- α-cristobalite SiO<sub>2</sub>(101) surface with 4.9 single silanol groups/nm², reaction B-O-H* + ZnEt2 → B-O-ZnEt* + C2H6 (next cycle's ligand exchange; following O-H* + BCl3 → O-BCl2* + HCl and then O-BCl2* + H2O → O-BCl(OH)* + HCl and then O-BCl(OH)* + H2O → O-B(OH)2* + HCl; the grafted B is bonded to one O of the surface), lateral cell size 1.63 nm²: r2SCAN+rVV10 post-reaction bond distance R(Zn-O) of the newly formed bond 1.85 angstrom